First-principles data

With r²SCAN, we obtain for the (100) facet of lutetium scandate (space group Pnma) (5.6-Å-thick slab) an electron affinity (EA) of 2.58 eV.

Calculations on a P-on-C substitution (3-fold site) in C3 Cr2 Y2 (space group C2/m) (1 of 12 replaced) with PET-MAD-S 1.6 (machine-learned potential) yield an energy of substitution of -0.85 eV.

With OFR2, we obtain for Cl substituting for Te (site 1 of 5) in CdHg5SeTe5 (space group P1) (1 in 10) (remark: doubtful: it includes the strain energy of another functional's geometry) an energy of substitution of -0.32 eV.

With r²SCAN+rVV10, we obtain for Sn substituting for In (site 1 of 5) in In5AlAs2Sb4 (space group Pm) (1 in 10) (remark: doubtful) an energy of substitution of 0.93 eV.

Calculations on the (110) facet of Ba1 In2 Y1 (space group P4/mmm) (8.3-Å-thick slab) with PET-OMat-S (machine-learned potential) yield a surface energy σ of 0.47 J/m2.

With WC, we obtain for the (0001) facet of Pt1 Rh2 (space group P-3m1) (6.6-Å-thick slab) a density of electronic states g(E) within roughly 0.2 eV on either side of the Fermi level of 2.080 states/eV per atom.

With r²SCAN, we obtain for the (10-11) facet of hexagonal zinc metatitanate (8.4-Å-thick slab) an electron affinity (EA) of 3.79 eV.

With PET-MAD-S 1.6 (machine-learned potential), we obtain for the neutral He interstitial in As1 Sr1 (space group P-6m2) (As-rich limit, 32-atom supercell) a defect formation energy of 0.47 eV.

Calculations on a W-on-Mo substitution (next to 2 N) in C1 Mo3 N3 Ta3 (space group P4mm) (1 of 12 replaced) with r²SCAN yield a density of electronic states g(E) within roughly 0.4 eV on either side of the Fermi level of 0.379 states/eV per atom.

Calculations on the (0001) facet of Ag4 Al2 Mg1 (space group R-3m) (13.9-Å-thick slab) with r²SCAN yield a calculated E_g of 0.00 eV.

Calculations on K substituting for Ba (14-fold site) in Ba4SrInAl5 (space group P-6m2) (1 in 12) with optB88-vdW (remark: doubtful: it includes the strain energy of another functional's geometry) yield an energy of substitution of 1.00 eV.

With PBEsol, we obtain for a P-on-B substitution (6-fold site) in B1 Fe1 Ta1 (space group P31m) (1 of 9 replaced) a density of electronic states g(E) within roughly 0.4 eV on either side of the Fermi level of 0.575 states/eV per atom and a max. atomic spin moment m_s of 0.001 μB.

In the lab, ZnTe (phase not stated) shows a hole mass of 0.6 m_e (weighted average). Calculations on zinc telluride (space group R-3m) with r²SCAN+D3(BJ) yield a harmonic mean of the directional hole effective masses of 0.366 m_e.

With PBEsol, we obtain for hafnium diantimonide (space group I4/mcm) a formation energy per atom of -0.47 eV/atom.

With r²SCAN+D3(BJ), we obtain for the (101) surface of Sc5AuCu4 (space group P4/mmm) (12.7 Å film) a density of electronic states g(E) within roughly 0.2 eV on either side of the Fermi level of 0.683 states/eV per atom.

With HSE12s, we obtain for the (10-10) surface of ZrTaAlC (space group P63mc) (5.5 Å film) a calculated E_g of 0.00 eV.

Calculations on a neutral Fe monovacancy in Fe3 Pt1 (space group Pm-3n) (Fe-rich limit, 32-atom supercell) with SevenNet-l3i5 (machine-learned potential) yield a defect formation energy of 1.66 eV.

Calculations on a two-dimensional crystal of I2 S1 Sb2 Se1 (space group Pm) (2-layer) with rVV10 yield a nearest-neighbor distance averaged over all atoms of 2.850 Å, a height difference Δz between the highest and lowest atoms of 11.01 Å and a mean interlayer d-spacing of 6.894 Å.

With OFR2, we obtain for the (001) facet of trinickel phosphide (space group Cmcm) (16.4-Å-thick slab) a density of electronic states g(E) within roughly 0.2 eV on either side of the Fermi level of 0.565 states/eV per atom.

Calculations on the (100) facet of Cu2 Ge1 Pd6 (space group C2/m) (8.0-Å-thick slab) with HSE06 (remark: doubtful: it includes the strain energy of another functional's geometry) yield a surface energy σ of 1.43 J/m2.

With r²SCAN+SOC, we obtain for ordered Hf₁.₅Ti₀.₅Pd (space group P4mm) (remark: doubtful: it includes the strain energy of another functional's geometry) a formation energy per atom of -0.49 eV/atom.

With r²SCAN+SOC, we obtain for the (001) surface of CaIn2Ir4Sn4 (space group I-42m) (9.6 Å film) (remark: doubtful: it includes the strain energy of another functional's geometry) a surface energy σ of 1.51 J/m2.

With PET-OMat-S (machine-learned potential), we obtain for the (100) facet of Ce1 Co1 Ge3 (space group I4mm) (6.4-Å-thick slab) a surface energy σ of 0.97 J/m2.

With r²SCAN+rVV10, we obtain for the (11-20) facet of Cu3 Ni1 Si2 Sr2 (space group P3m1) (10.2-Å-thick slab) a density of electronic states g(E) within roughly 0.2 eV on either side of the Fermi level of 0.447 states/eV per atom.